compound; symmetry; theory; enthalpy of formation [eV/atom]
Ba2CoGa; R3m; PBEsol; -0.1